According to DFT-HSE06, a nitrogen-for-phosphorus substitution in Y2VPO8 (I-4m2) (on 1 of 4 sublattice sites) has a theoretical widest gap near the Fermi level of 4.131 eV and a theoretical gap between filled and empty levels of 4.131 eV. According to DFT-HSE06, a cadmium-for-indium substitution (site 2 of 2) in In2B5N7 (Cm) (16.7% Cd doping) (remark: doubtful: the cells may differ in a second way, such as a distortion that only some of them made, so their differences needn't come from the stated change) has a theoretical widest gap near the Fermi level of 1.072 eV.